triclinic ordered Ge0.3125Si0.6875 [P1, No. 1] / HSE06 + spin-orbit coupling / intrinsic conductivity per unit relaxation time (σ/τ) at T = 600 K: 0.00040 ×10¹⁸ per Ω m s / intrinsic conductivity per unit relaxation time (σ/τ) at T = 900 K: 0.022 ×10¹⁸ per Ω m s
TlSe-type In0.5Ga0.5Te / HSE06 + spin-orbit coupling / intrinsic conductivity per unit relaxation time (σ/τ) at T = 300 K: 1.0 ×10¹⁸ per Ω m s / intrinsic conductivity per unit relaxation time (σ/τ) at T = 600 K: 3.4 ×10¹⁸ per Ω m s / intrinsic conductivity per unit relaxation time (σ/τ) at T = 900 K: 6.5 ×10¹⁸ per Ω m s
tetragonal BiCu2AlSe4 [I-42m, No. 121] / HSE06 + spin-orbit coupling / undoped electrical conductivity over relaxation time along the a axis at 300 K: 0.0030 ×10¹⁸ per Ω m s / undoped electrical conductivity over relaxation time along the a axis at 600 K: 0.30 ×10¹⁸ per Ω m s / undoped electrical conductivity over relaxation time along the a axis at 900 K: 1.7 ×10¹⁸ per Ω m s / c-axis electrical conductivity per relaxation time σ/τ of the undoped material at 300 K: 0.00073 ×10¹⁸ per Ω m s / c-axis electrical conductivity per relaxation time σ/τ of the undoped material at 600 K: 0.059 ×10¹⁸ per Ω m s / c-axis electrical conductivity per relaxation time σ/τ of the undoped material at 900 K: 0.29 ×10¹⁸ per Ω m s
orthorhombic Cd2ZnSe3 [Imm2, No. 44] / r²SCAN + spin-orbit coupling / undoped electrical conductivity over relaxation time along the a axis at 600 K: 6.1e-05 ×10¹⁸ per Ω m s / undoped electrical conductivity over relaxation time along the a axis at 900 K: 0.0046 ×10¹⁸ per Ω m s / σb/τ (undoped, 600 K): 5.8e-05 ×10¹⁸ per Ω m s / σb/τ (undoped, 900 K): 0.0045 ×10¹⁸ per Ω m s / c-axis electrical conductivity per relaxation time σ/τ of the undoped material at 600 K: 5.7e-05 ×10¹⁸ per Ω m s / c-axis electrical conductivity per relaxation time σ/τ of the undoped material at 900 K: 0.0044 ×10¹⁸ per Ω m s